Computed values

Fe2ScO2(BO3) (space group No. 55); r2SCAN+U; elastic constant (C11): 270 GPa; elastic constant (C12): 114 GPa; elastic constant (C13): 104 GPa; elastic constant (C22): 349 GPa; elastic constant (C23): 96.4 GPa; elastic constant (C33): 230 GPa
BaV(BF4)F6 (space group No. 62); r²SCAN; mean Bader basin volume (Ba): 23.8 Å³; mean Bader basin volume (V): 5.7 Å³; mean Bader basin volume (B): 1.0 Å³; mean Bader basin volume (F): 16.0 Å³
La2Mg3Sn2 (space group No. 12); r²SCAN; unscreened plasma energy of free electrons: 2.69 eV; least unscreened plasma energy over polarisations: 2.27 eV; lowest plasmon: 12.12 eV; sunlight absorbed by an opaque piece: 47 %; daylight through a 10 nm film: 23 %; width of hyperbolic range: 0.00 eV
YbCoGa5 (space group No. 123); r²SCAN; colour CIELAB (L*): 79; colour CIELAB (a*): 0.00; colour CIELAB (b*): -7; colour CIELAB (C*): 7
Ag9InAl2 (space group No. 123); r²SCAN; volume: 17.2 Å³/atom
Co3Mn3V2O16 (space group No. 1); r2SCAN+U; shear modulus: 80.5 GPa; Young's modulus: 202 GPa; Poisson ratio: 0.25; density: 4.85 g/cm³; hydrostatic bulk modulus: 135 GPa; universal anisotropy index: 0.19
BaCaMgF6 (space group No. 163); r2SCAN with spin–orbit coupling; valence spin splitting: 0.00 meV; valence spin splitting coefficient α: 0.00 eV Å; conduction spin splitting: 0.00 meV; conduction spin splitting coefficient α: 0.00 eV Å
YAuOSe (space group No. 67); r²SCAN; electron mass (along a): 0.61 m_e; electron mass (along c): 0.84 m_e; electron mass (along b): 1.2 m_e
Cs2PuO4 (space group No. 139); r²SCAN; nearest neighbours (Pu–O): 1.87 Å; nearest neighbours (Cs–O): 3.13 Å
FeCr(PO4)2 (space group No. 146); r2SCAN+U; net magnetic moment: 0.06 μB/atom
Ti2MoSn (space group No. 63); r²SCAN; formation energy: -0.37 eV/atom
HfFeIr (space group Imma); r²SCAN; permittivity at 633 nm (ε1): 3.1; permittivity at 633 nm (ε2): 29
Ca2Ni2Ga (space group No. 71); r²SCAN; plasma frequency: 3.99 eV; rms Fermi velocity: 5.03 ×10⁵ m/s; resistivity times mean free path: 17.1 ×10⁻¹⁶ Ω m²; lowest plasma frequency: 2.32 eV; highest plasma frequency: 5.82 eV; resistivity times mean free path along best axis: 8.97 ×10⁻¹⁶ Ω m²
RbNa2UCl6 (space group R3); r2SCAN+U shifted to the HSE06 gap; onset of direct absorption at 1 per μm: 3.29 eV; calculated onset above band gap: 0.08 eV; onset of direct absorption at 10 per μm: 3.62 eV; direct absorption at 589 nm: 0.00 per μm; efficiency of an ideal solar cell 0.5 μm thick by direct absorption: 1.6 %
KVBr4 (space group No. 2); r2SCAN+U+rVV10; volume: 29.9 Å³/atom
KGdBeSe3 (space group No. 63); r2SCAN+rVV10; mean Bader basin volume (K): 21.5 Å³; mean Bader basin volume (Gd): 16.9 Å³; mean Bader basin volume (Be): 2.7 Å³; mean Bader basin volume (Se): 38.6 Å³